Simulation summary

Calculations on Fe₂TiO₅ (iron titanium oxide) (P-1) with r2SCAN+U yield a bulk elastic modulus of 192 GPa.
With r2SCAN, we obtain for La6Ni6P16S (I-43m) a bulk elastic modulus of 107 GPa.
With r2SCAN+U, we obtain for V₂BaLiSi₄O₁₂ (C2/m) a bulk elastic modulus of 113 GPa.
With r2SCAN+rVV10, we obtain for SrPtBi intermetallic (P-6m2) a bulk elastic modulus of 56 GPa.
Calculations on KTl3Mn2Sn2Te8 (P222) with r2SCAN+rVV10 yield a bulk elastic modulus of 26 GPa.
Calculations on Co₃Ni₃CuSi₁₄ (cobalt nickel copper silicide) (R3) with r2SCAN yield a bulk elastic modulus of 176 GPa.
Calculations on ScBeB₂ (scandium beryllium boride) (Cmcm) with r2SCAN yield a bulk elastic modulus of 176 GPa.
With r2SCAN, we obtain for PaRuGe (protactinium ruthenium germanide) (Pnma) a bulk elastic modulus of 149 GPa.
With PBEsol, we obtain for ScTiOs₂ intermetallic (Fm-3m) a bulk elastic modulus of 224 GPa.
Calculations on SnPbSbO₆ (P312) with r2SCAN yield a bulk elastic modulus of 122 GPa.
Calculations on BiTa3S6 (P-62m) with r2SCAN yield a bulk elastic modulus of 79 GPa.
Calculations on AgSi₂BP₄ (I-42m) with r2SCAN yield a bulk elastic modulus of 113 GPa.
With r2SCAN+rVV10, we obtain for RhCdBi (F-43m) a bulk elastic modulus of 101 GPa.
Calculations on OsRuNaKO₆ (P6₃mc) with r2SCAN+rVV10 yield a bulk elastic modulus of 106 GPa.
With r2SCAN+rVV10, we obtain for Cd4SnGe2SiAs8 (P2) a bulk elastic modulus of 64 GPa.
As measured, Ti4AlN3 (P63/mmc) has a bulk modulus of 185 GPa (sound velocities). Calculations on Ti₄AlN₃ MAX phase with r2SCAN yield a bulk elastic modulus of 213 GPa.
Calculations on AgIn2MoS2 (P-6m2) with r2SCAN+rVV10 yield a bulk elastic modulus of 44 GPa.
Calculations on Li₂LuCu₂Te₄ (lithium lutetium copper telluride) (R-3m) with r2SCAN+D4 yield a bulk elastic modulus of 39 GPa.
With r2SCAN, we obtain for ordered CsBa₀.₂₅Sr₀.₇₅AsO₃ (R3) a bulk elastic modulus of 32 GPa.
With r2SCAN, we obtain for Ta₄ReC₄ (tantalum rhenium carbide) (I4/m) a bulk elastic modulus of 305 GPa.
With r2SCAN+rVV10, we obtain for La3Mg2As2S2 (R-3m) a bulk elastic modulus of 76 GPa.
With r2SCAN+rVV10, we obtain for PtS₂ (platinum sulfide) (Fd-3m) a bulk elastic modulus of 62 GPa.
Calculations on CoRhIrS₄ (cobalt rhodium iridium sulfide) (Imma) with r2SCAN+rVV10 yield a bulk elastic modulus of 111 GPa.
With r2SCAN, we obtain for Nb₂Ta₂Ca₃O₈F₂ (P2₁/m) a bulk elastic modulus of 149 GPa.
Calculations on CdFe2F6 (P42/mnm) with r2SCAN+U yield a bulk elastic modulus of 102 GPa.
Calculations on Ag2Au (Immm) with r2SCAN yield a bulk elastic modulus of 119 GPa.
With r2SCAN, we obtain for Hf₃Sc₂Si₃C (P6₃/mcm) a bulk elastic modulus of 135 GPa.
Calculations on CoNi₄Be₈ intermetallic (I-42m) with r2SCAN yield a bulk elastic modulus of 167 GPa.
Calculations on Ca3Ga4O9 (Cmm2) with r2SCAN yield a bulk elastic modulus of 104 GPa.
Calculations on Sn₂Ti₂Bi₄BaO₁₅ (Cmc2₁) with r2SCAN yield a bulk elastic modulus of 78 GPa.
With PBEsol, we obtain for InSb2O6 (P42/mnm) a bulk elastic modulus of 174 GPa.
Calculations on DyMg₇ intermetallic (Cmcm) with r2SCAN yield a bulk elastic modulus of 41 GPa.